Simulation summary

Crystal  Space group  System  Functional  Remark  Result
Cd2Au3(001) surface  C2/m, no. 12  film 9.5 angstroms in thickness  GGA-PBE  doubtful: the k-mesh, or the interpolation on it, may be too coarse  density of states within about 0.2 eV of the Fermi level 0.307 states/eV per atom
MnTiBa2Sb4  I-4m2, no. 119  -  GGA-PBEsol  doubtful  density of states within about 0.2 eV of the Fermi level 0.514 states/eV per atom; spin polarisation near the Fermi level -81.61 %; largest spin moment on one atom 3.820 μB
Zr3Hf2C2N3(010) surface  Immm, no. 71  film 6.8 angstroms in thickness  GGA-PBE  -  density of states within about 0.2 eV of the Fermi level 0.238 states/eV per atom
AgP2VSe6  C2, no. 5  -  r2SCAN+D3(BJ)  doubtful: the run may have ended in a false, metastable or unconverged electronic or spin state  density of states within about 0.2 eV of the Fermi level 0.437 states/eV per atom; spin polarisation near the Fermi level 98.37 %; largest spin moment on one atom 2.104 μB
InPd2Sb(100) surface  Pmma, no. 51  film 5.3 angstroms in thickness  GGA-PBE  -  density of states within about 0.2 eV of the Fermi level 0.446 states/eV per atom
rock-salt ZrN(110) surface  -  film 8.0 angstroms in thickness  DFT-LDA  -  density of states within about 0.2 eV of the Fermi level 0.525 states/eV per atom
SnTiSe4  C2/m, no. 12  freestanding sheet, 2-layer-thick film  DFT-LDA  -  density of states within about 0.2 eV of the Fermi level 0.239 states/eV per atom
FeNbO4  Cmmm  (010) surface, 10.1 Å film  GGA-PBEsol  not the ground state; doubtful  density of states within about 0.2 eV of the Fermi level 0.408 states/eV per atom